DFT results

| formula | space group | system | theory | result |
|---|---|---|---|---|
| triclinic GeNb<sub>2</sub>Te<sub>4</sub> | P-1 | - | DFT-HSE06 | computed min. direct gap 0.49 eV; computed band-gap energy (incl. SOC) 0.22 eV |
| mu-YBO<sub>3</sub> | C2/c | (30-1) slab | DFT-r2SCAN | ionization potential (IP) 6.55 eV |
| triclinic In<sub>10</sub>Cd<sub>4</sub>CuAg<sub>5</sub>Li<sub>4</sub>S<sub>24</sub> | P1 | - | r2SCAN+rVV10 | magnetic moment 0.00 μB/atom |
| Ni2Pt3Ag2 | I4/mmm | - | DFT-r2SCAN | computed band-gap energy 0.00 eV |
| monoclinic AuPtIr<sub>3</sub>Ta | C2/m | - | DFT-r2SCAN | computed band-gap energy 0.00 eV |
| Sc13Ru7IrPt6Si | P1 | - | DFT-r2SCAN | V/N 16.4 Å³ per atom |
| cubic AlSb | Pm-3n | - | the study of doping limits (r2SCAN+rVV10, against HSE06's band edges) | p-type dopability limit above the valence band edge -0.52 eV; depth of the n-type pinning level below the bottom of the conduction band -0.24 eV; lesser of the p-type doping limit above E<sub>V</sub> and the n-type doping limit below E<sub>C</sub> -0.52 eV |
| rhombohedral Nb<sub>2</sub>PbO<sub>6</sub> | R3m | (11-20) slab | DFT-PBEsol | surface energy per unit area 0.87 J/m² |